{"compound": "fluorine in molybdenum at 600 K", "method": "DFT (r2SCAN)", "lowest site segregation energy ΔE_seg [eV]": -3.159, "solute relaxation volume [Å3]": -1.636}
{"compound": "Sc₂C (0001)/NaErS₂ (10-14) interface", "method": "r2SCAN+rVV10", "d_min (film–substrate) [Å]": 2.64, "interface dipole potential step ΔV [eV]": 1.47}
{"compound": "WSi₂N₄/MoSi₂N₄ heterobilayer", "method": "r2SCAN+rVV10", "adhesion energy [meV Å⁻²]": 22.64, "interlayer distance d [Å]": 3.217, "potential step due to the interface dipole [eV]": -0.001}
{"compound": "Mo₃Al₂C (100)/Hf (10-10) interface", "method": "r2SCAN+rVV10", "ideal work of separation [J/m²]": 5.08, "d_min (film–substrate) [Å]": 2.18, "Φ(Mo₃Al₂C) − Φ(Hf) [eV]": 0.36}
{"compound": "TiAl₃ (001)/cubic CdS (100)", "method": "r2SCAN+rVV10 with HSE06 band edges", "remark": "this method failed a lab check: a barrier's change between two metals on one substrate", "electron Schottky barrier [eV]": 0.70, "hole Schottky barrier [eV]": 1.41}
{"compound": "YB₄ (001)/Y₂Ti₂O₇ (100)", "method": "r2SCAN+rVV10 with HSE06 band edges", "remark": "this method failed a lab check: a barrier's change between two metals on one substrate", "electron Schottky barrier [eV]": 0.59, "hole Schottky barrier [eV]": 3.92}
{"compound": "P63/mmc Tm(0001) on Fm-3m ZrO2(111)", "method": "r2SCAN+rVV10 with HSE06 band edges", "remark": "this method failed a lab check: a barrier's change between two metals on one substrate; 4f levels left out", "electron Schottky barrier [eV]": 0.47, "hole Schottky barrier [eV]": 4.53}
{"compound": "P63/mcm Zr5Si3(10-10) on P42/ncm AuBr(001)", "method": "r2SCAN+rVV10", "remark": "this method failed a lab check: work of separation", "ideal work of separation [J/m²]": 2.56}